{"compound": "GeSiC₂", "space_group": "P-6m2", "method": "PBE+D3", "me* [m0]": 0.50}
{"compound": "Ga₂AlNP₂", "space_group": "Imm2", "method": "DFT (PBEsol)", "me* [m0]": 0.11}
{"compound": "cubic cadmium difluoride", "system": "under 5 GPa", "measured": "CdF2 (Fm-3m) at ambient pressure: electron mass = 0.4 m_e", "method": "WC", "me* [m0]": 0.37}
{"compound": "ferroelectric sodium nitrite", "method": "GLLB-SC", "me* [m0]": 4.23}
{"compound": "half-Heusler HfNiSi", "method": "DFT (PBEsol)", "me* [m0]": 0.60}
{"compound": "Ga₂AlSbAs₂", "space_group": "I-4m2", "method": "rSCAN", "me* [m0]": 0.07}
{"compound": "ScInN₂", "space_group": "P-4m2", "method": "mBJ", "me* [m0]": 0.35}
{"compound": "cubic antiperovskite K₃OI", "system": "under 4 GPa", "method": "r2SCAN meta-GGA", "me* [m0]": 0.34}
{"compound": "YAlN2", "space_group": "P3m1", "system": "-1% biaxial strain in the (0001) plane", "method": "rSCAN", "me* [m0]": 0.27}
{"compound": "MgZnO₂", "space_group": "P4/mmm", "system": "(001)-plane biaxial strain: -1.2%", "method": "PW91", "me* [m0]": 0.23}
{"compound": "cubic boron nitride", "system": "(111)-plane biaxial strain: -1%", "method": "GLLB-SC", "me* [m0]": 0.39}
{"compound": "rocksalt barium monosulfide", "system": "(111)-plane biaxial strain: +0.75%", "method": "GLLB-SC", "me* [m0]": 0.47}
{"compound": "Ga₂AlPSb₂", "space_group": "I-4m2", "method": "PBE+D2", "me* [m0]": 0.18}
{"compound": "2H-SiGe", "system": "(0001)-plane biaxial strain: -2.4%", "method": "DFT (PBEsol)", "remark": "doubtful: the gap is so narrow that the bands may be inverted", "me* [m0]": 0.25}
{"compound": "CdCl2-type cadmium dibromide", "system": "uniaxial strain ε = +1.5% along [11-20]", "method": "DFT-LDA", "me* [m0]": 0.23}
{"compound": "calcite-type scandium orthoborate", "space_group": "R-3c", "system": "lattice fixed to that of InBO₃", "method": "DFT (PBEsol)", "me* [m0]": 1.52}
{"compound": "CaZn₂As₂", "space_group": "P-3m1", "system": "lattice fixed to that of CaZn₂P₂", "method": "DFT (PBEsol)", "me* [m0]": 0.30}
{"compound": "cubic mercury difluoride", "method": "r2SCAN meta-GGA", "me* [m0]": 0.31}
{"compound": "B3 zinc monoxide", "system": "[110] axis strained by +2.4%, remaining dimensions unchanged", "measured": "unstrained ZnO (wurtzite, P63mc): electron mass = 0.28 m_e (isotropic)", "method": "PBE+D3(BJ)", "me* [m0]": 0.12}
{"compound": "Al₃PAs₂", "space_group": "I-4m2", "method": "DFT-LDA", "remark": "doubtful", "me* [m0]": 0.31}
{"compound": "wurtzite boron monophosphide", "system": "+2.4% (11-20) biaxial strain, out-of-plane dimension fixed", "measured": "unstrained BP (zincblende, F-43m): electron mass = 0.67 m_e (300 K)", "method": "DFT-LDA", "me* [m0]": 0.34}
{"compound": "ilmenite-type magnesium metagermanate", "space_group": "R-3", "method": "r2SCAN meta-GGA", "me* [m0]": 0.36}
{"compound": "magnesite (magnesium carbonate)", "system": "(0001)-plane biaxial strain: -1%", "method": "TPSS", "me* [m0]": 1.19}
{"compound": "zinc telluride", "system": "(001)-plane biaxial strain: -0.5%", "measured": "unstrained ZnTe (cubic, F-43m): electron mass = 0.122 m_e", "method": "WC", "me* [m0]": 0.08}
{"compound": "cassiterite (tin(IV) oxide)", "system": "under 1.5 GPa", "measured": "SnO2 (rutile, P42/mnm) at ambient pressure: electron mass = 0.24 m_e", "method": "vdW-DF-cx", "me* [m0]": 0.13}
{"compound": "Ga₂AlN₃", "space_group": "P3m1", "system": "(0001)-plane biaxial strain: +1%", "method": "DFT (PBEsol)", "me* [m0]": 0.19}
{"compound": "Zn2STe", "space_group": "P3m1", "method": "DFT-LDA", "me* [m0]": 0.14}
{"compound": "B2 caesium bromide", "system": "under 2 GPa", "method": "DFT (PBE)", "me* [m0]": 0.51}
{"compound": "rock-salt NaF", "space_group": "Fm-3m", "system": "-3% uniaxial strain along [110]", "method": "DFT (PBEsol)", "me* [m0]": 0.56}
{"compound": "HP3-silicon(IV) sulfide", "method": "DFT (PBEsol)", "me* [m0]": 0.49}
{"compound": "TiSiC₂", "space_group": "P3m1", "system": "[0001] axis strained by +2%, remaining dimensions unchanged", "method": "DFT (PBEsol)", "remark": "doubtful", "me* [m0]": 0.29}
{"compound": "rocksalt strontium monosulfide", "method": "DFT (PBE)", "me* [m0]": 0.41}